crystal  space group  system  theory  remark  result
Si2 W1  I4/mmm  Ni substitutional on Si (Ni_Si)  DFT-PBEsol  not checked against measurements  formation energy relative to that of Ni's most stable site (extreme W-rich limit, where a native defect costs no energy) 0.00 eV; formation energy relative to that of Ni's most stable site (extreme Si-rich limit, where a native defect costs no energy) 3.42 eV; formation energy relative to that of Ni's most stable site (chemical potentials midway between their two extremes) 0.00 eV
Al1 Mo3  Pm-3n  Ni substitutional on Al (Ni_Al)  RPBE  not checked against measurements  formation energy relative to that of Ni's most stable site (extreme Mo-rich limit, where a native defect costs no energy) 0.00 eV; formation energy relative to that of Ni's most stable site (extreme Al-rich limit, where a native defect costs no energy) 0.85 eV; formation energy relative to that of Ni's most stable site (chemical potentials midway between their two extremes) 0.00 eV
Al1 Cu1  C2/m  Ni substitutional on Cu (Ni_Cu), the 4i Cu site whose nearest neighbor is Al at 2.49 Å, cell with β = 125°  DFT-PBEsol  not checked against measurements  formation energy relative to that of Ni's most stable site (extreme Cu-rich limit, where a native defect costs no energy) 0.05 eV; formation energy relative to that of Ni's most stable site (extreme Al-rich limit, where a native defect costs no energy) 0.05 eV; formation energy relative to that of Ni's most stable site (chemical potentials midway between their two extremes) 0.05 eV
Si1 Ti1  Pnma  Ni substitutional on Ti (Ni_Ti)  RPBE  not checked against measurements  formation energy relative to that of Ni's most stable site (extreme Ti-rich limit, where a native defect costs no energy) 4.04 eV; formation energy relative to that of Ni's most stable site (extreme Si-rich limit, where a native defect costs no energy) 0.00 eV; formation energy relative to that of Ni's most stable site (chemical potentials midway between their two extremes) 0.84 eV
Mo3Si  Pm-3n  Ni on Si's site  RPBE  not checked against measurements  formation energy relative to that of Ni's most stable site (extreme Mo-rich limit, where a native defect costs no energy) 0.00 eV; formation energy relative to that of Ni's most stable site (extreme Si-rich limit, where a native defect costs no energy) 1.16 eV; formation energy relative to that of Ni's most stable site (chemical potentials midway between their two extremes) 0.00 eV
CuAl2  I4/mcm  Ni on Al's site  DFT-r2SCAN  not checked against measurements  formation energy relative to that of Ni's most stable site (extreme Cu-rich limit, where a native defect costs no energy) 0.68 eV; formation energy relative to that of Ni's most stable site (extreme Al-rich limit, where a native defect costs no energy) 2.02 eV; formation energy relative to that of Ni's most stable site (chemical potentials midway between their two extremes) 1.35 eV
Al3 Sc1  Pm-3m  Ni substitutional on Al (Ni_Al)  DFT-PBEsol  not checked against measurements  formation energy relative to that of Ni's most stable site (extreme Al-rich limit, where a native defect costs no energy) 0.38 eV; formation energy relative to that of Ni's most stable site (extreme Sc-rich limit, where a native defect costs no energy) 0.00 eV; formation energy relative to that of Ni's most stable site (chemical potentials midway between their two extremes) 0.00 eV
Si2 Ti1  Cmcm  Ni substitutional on Si (Ni_Si), the 4c Si site whose nearest neighbor is Si at 2.38 Å  DFT-r2SCAN  not checked against measurements  formation energy relative to that of Ni's most stable site (extreme Ti-rich limit, where a native defect costs no energy) 0.44 eV; formation energy relative to that of Ni's most stable site (extreme Si-rich limit, where a native defect costs no energy) 0.83 eV; formation energy relative to that of Ni's most stable site (chemical potentials midway between their two extremes) 0.44 eV
Al3Ti  I4/mmm  Ni on Al's site, the 2b Al site, D022 structure  RPBE  not checked against measurements; it's magnetic in only some functionals  formation energy relative to that of Ni's most stable site (extreme Al-rich limit, where a native defect costs no energy) 1.98 eV; formation energy relative to that of Ni's most stable site (extreme Ti-rich limit, where a native defect costs no energy) 0.58 eV; formation energy relative to that of Ni's most stable site (chemical potentials midway between their two extremes) 0.78 eV
Co1 Si2  Fm-3m  Ni substitutional on Si (Ni_Si)  DFT-PBEsol  not checked against measurements  formation energy relative to that of Ni's most stable site (extreme Co-rich limit, where a native defect costs no energy) 1.82 eV; formation energy relative to that of Ni's most stable site (extreme Si-rich limit, where a native defect costs no energy) 3.10 eV; formation energy relative to that of Ni's most stable site (chemical potentials midway between their two extremes) 2.46 eV
Al3 Nb1  I4/mmm  Ni substitutional on Al (Ni_Al), the 4d Al site, D022 structure  RPBE  not checked against measurements  formation energy relative to that of Ni's most stable site (extreme Al-rich limit, where a native defect costs no energy) 1.56 eV; formation energy relative to that of Ni's most stable site (extreme Nb-rich limit, where a native defect costs no energy) 0.00 eV; formation energy relative to that of Ni's most stable site (chemical potentials midway between their two extremes) 0.00 eV
Al3 Zr1  I4/mmm  Ni substitutional on Al (Ni_Al), the 4c Al site, D023 structure  RPBE  not checked against measurements  formation energy relative to that of Ni's most stable site (extreme Al-rich limit, where a native defect costs no energy) 0.76 eV; formation energy relative to that of Ni's most stable site (extreme Zr-rich limit, where a native defect costs no energy) 0.00 eV; formation energy relative to that of Ni's most stable site (chemical potentials midway between their two extremes) 0.00 eV
Co1 Si1  P213  Ni substitutional on Co (Ni_Co)  DFT-PBEsol  not checked against measurements  formation energy relative to that of Ni's most stable site (extreme Co-rich limit, where a native defect costs no energy) 0.49 eV; formation energy relative to that of Ni's most stable site (extreme Si-rich limit, where a native defect costs no energy) 0.00 eV; formation energy relative to that of Ni's most stable site (chemical potentials midway between their two extremes) 0.00 eV
Al1 Ir1  Pm-3m  Ni substitutional on Al (Ni_Al)  DFT-PBEsol  not checked against measurements; it's magnetic in only some functionals  formation energy relative to that of Ni's most stable site (extreme Ir-rich limit, where a native defect costs no energy) 0.00 eV; formation energy relative to that of Ni's most stable site (extreme Al-rich limit, where a native defect costs no energy) 0.22 eV; formation energy relative to that of Ni's most stable site (chemical potentials midway between their two extremes) 0.06 eV